TM predicts that a neutral carbon vacancy (Vac$_{\mathrm{C}}$) (site 3 of 3) in monoclinic V$_6$C$_5$ [C2/m] (33-atom simulation cell) has a DOS within ~0.4 eV of E$_F$ of 0.537 states/eV per atom. HSEsol predicts that TaRu$_3$ [P6$_3$/mmc] has a DOS within ~0.4 eV of E$_F$ of 0.782 states/eV per atom. HSE03 gives substitutional indium on the zinc site (InZn) in NiZnAs [F-43m] (1 of 8 replaced) a DOS within ~0.4 eV of E$_F$ of 0.334 states/eV per atom. PBEsol gives Pb substituting for Sn in Nb6FeSn [Pm-3] (1 in 4) a DOS within ~0.4 eV of E$_F$ of 0.996 states/eV per atom, a spin polarization near E$_F$ of 13.01 %, a total magnetization of the cell of 1.89 μ_B and a maximum spin magnetic moment on a single atom of 0.861 μ_B. HSE06 gives Zn substituting for Mg (site 3 of 3) in Ca2Mg9La [C2/m] (1 in 27) a DOS within ~0.4 eV of E$_F$ of 0.533 states/eV per atom. TM predicts that La2Au4Ga3Al [C222] has a DOS within ~0.4 eV of E$_F$ of 0.499 states/eV per atom. r2SCAN+D3(BJ)-ATM gives substitutional strontium on the yttrium site (SrY) (site 3 of 3) in ordered Mg$_{0.5}$Zn$_{1.5}$Y [P-3m1] (1 of 12 replaced) a DOS within ~0.4 eV of E$_F$ of 0.468 states/eV per atom. r2SCAN+SOC predicts that Sr$_2$Pt$_4$AlGe$_3$ [P-4m2] has a DOS within ~0.4 eV of E$_F$ of 0.513 states/eV per atom. r2SCAN predicts that Ti$_4$CoPd [P4/mmm] has a DOS within ~0.4 eV of E$_F$ of 0.729 states/eV per atom, a spin polarization near E$_F$ of 5.30 % and a maximum spin magnetic moment on a single atom of 1.244 μ_B. PBEsol gives substitutional silver on the ruthenium site (AgRu) in YRuGa$_5$ [P4/mmm] (1 of 4 replaced) a DOS within ~0.4 eV of E$_F$ of 0.329 states/eV per atom. r2SCAN+D3(BJ)-ATM gives substitutional zinc on the indium site (ZnIn) (site 2 of 2) in Sc$_{12}$ZrIn$_3$ [P4/mmm] (1 of 6 replaced) a DOS within ~0.4 eV of E$_F$ of 1.313 states/eV per atom. r2SCAN+rVV10 gives Ru$_5$NiAl$_6$ [P4/mmm] a DOS within ~0.4 eV of E$_F$ of 0.602 states/eV per atom.